Simulation summary

In2GaPSb2 (P3m1) was studied in PET-OMat-S (machine-learned potential), where its ΔEf equals -0.12 eV atom⁻¹.

InGeSb (P6_3mc) was studied in PBEsol, where its ΔEf equals 0.07 eV atom⁻¹.

Within r2SCAN, V2MoCr (Cmmm) is found to have a V/N of 13.2 Å³/atom.

Within SevenNet-l3i5 (machine-learned potential), Ta4Mo3 (P6/mmm) is found to have a ΔEf of -0.12 eV atom⁻¹.

Within HSE06, the indium nitride In2N (P6_3mc) (on the lattice of Sc2N) is found to have a DOS near EF (about ±0.2 eV) of 0.198 states/eV per atom.

Within r2SCAN+rVV10, Sc2O2Se (P-3m1) is found to have a ΔEf of -3.29 eV atom⁻¹.

the tungsten ruthenium silicide WRu3Si4 (R3) (+0.75% shear strain between [11-20] and [1-100]) was studied in r2SCAN (remark: without LO-TO splitting), where its maximum zone-center phonon frequency (no LO-TO splitting) equals 436 1/cm.

Within HSE06, KAlGeO4 (I-4) (on the lattice of KAlSiO4) is found to have a theoretical direct band gap of 6.192 eV.

GaAl2P3 (P3m1) (-1.2% biaxial strain in the (0001) plane) was studied in HSE06, where its theoretical bandgap equals 2.15 eV.

Si6MoWCo4 (I4/mmm) was studied in r2SCAN, where its ΔEf equals -0.13 eV atom⁻¹.

Within BEEF-vdW, intermetallic RuNiGaMg (Pmmm) is found to have a lowest zone-centre optic mode frequency (negative when imaginary) of 111.7 1/cm.

Within AM05, Nb2Mo2V3CrC4 (I4mm) is found to have a DOS near EF (about ±0.4 eV) of 0.607 states/eV per atom.

LaLuCu2O2Se2 (P4mm) was studied in mTASK, where its me* equals 0.30 m_e.

Within DD-RSH-CAM, delafossite CuAlO2 (R-3m) (+1.6% uniaxial strain along [11-20]) is found to have a theoretical bandgap of 4.40 eV.

HfNCl (Pmmn) was studied in r2SCAN+D3(BJ) (remark: doubtful: two programs disagree under rev-vdW-DF2), where its V/N equals 19.0 Å³/atom.

Within MS-PBEl, the cesium rubidium oxide CsRbO2 (Imm2) is found to have a directional harmonic mean hole mass ⟨1/mh*⟩⁻¹ of 2.508 m_e.

intermetallic Ti3MoGa2 (P4/mmm) was studied in BLYP+SOC (remark: doubtful: it includes the strain energy of another functional's geometry), where its ΔEf equals -0.30 eV atom⁻¹.

the sodium rhodium sulfide NaRhS2 (P-3m1) was studied in SG4 (remark: doubtful), where its low-frequency dielectric constant equals 13.8.

Within PBEsol+SOC, intermetallic NbCuNi6 (Cmmm) (remark: doubtful: it includes the strain energy of another functional's geometry) is found to have a ΔE_mix vs. I4/mmm NbNi3 and I4/mmm CuNi3 of 40.78 meV atom⁻¹.

Hf3TaCN3 (P4/mmm) was studied in HSE06, where its DOS near EF (about ±0.2 eV) equals 0.281 states/eV per atom.

η-Ti3N2 (R-3m) (at 5 GPa) was studied in MACE-MPA-0 (machine-learned potential), where its lowest zone-centre optic mode frequency (negative when imaginary) equals 161.9 1/cm.

Within r2SCAN+rVV10, intermetallic TaRhNiMn (I-4m2) (remark: not the ground state) is found to have a net magnetization of 0.94 Bohr magnetons per atom.

Within PBEsol, the lanthanum tin selenide La2SnSe4 (C2/m) (on the lattice of Y2SnSe4) is found to have a lowest zone-centre optic mode frequency (negative when imaginary) of 52.64 1/cm.

Within r2SCAN, CsCl-type MnPd (+2.4% biaxial strain in the (001) plane) (remark: not the ground state) is found to have a theoretical density of 8.855 g/cc, a mean NN distance of 2.701 angstrom, a shortest Pd–neighbor distance in the first coordination shell of 2.701 angstrom, a distance from palladium to the furthest atom in its first coordination sphere of 2.701 angstrom and a relative change in the (001) interplanar spacing of -4.133 %.

Within PET-OMat-S (machine-learned potential), the cadmium gallium selenide CdGa2Se2 (R-3m) is found to have a ΔEf of -0.37 eV atom⁻¹.

the silver aluminum gallium sulfide Ag3AlGa2S6 (P31m) was studied in r2SCAN, where its V/N equals 18.7 Å³/atom.

Within AM05, the manganese mercury sulfide Mn5Hg3S8 (P3m1) (remark: not the ground state) is found to have a DOS near EF (about ±0.4 eV) of 0.159 states/eV per atom, a spin polarisation near the Fermi level of -43.86 % and a maximum local spin moment of 4.363 Bohr magnetons.

Within PET-MAD-S 1.6 (machine-learned potential), Cd4SnSe5 (I4/mmm) (+2% uniaxial strain along [110]) is found to have an E(ε) − E(0) of 2.353 meV atom⁻¹ and an applied uniaxial stress (σ > 0 for tension) of 1.579 GPa.

Within LDA, the lanthanum gallium indium oxide LaGaIn2O6 (R-3) is found to have a me* of 0.35 m_e.

the zinc aluminum tin oxide ZnAl2SnO6 (P-3m1) was studied in rev-vdW-DF2, where its theoretical bandgap equals 0.00 eV.

Within PBEsol, rock salt InTe (-2% uniaxial strain along [111]) is found to have a lowest zone-centre optic mode frequency (negative when imaginary) of 90.41 1/cm.

Within HSE06, GePb3C3Sn (Pmm2) (remark: doubtful: it includes the strain energy of another functional's geometry) is found to have a ΔEf of 1.20 eV atom⁻¹.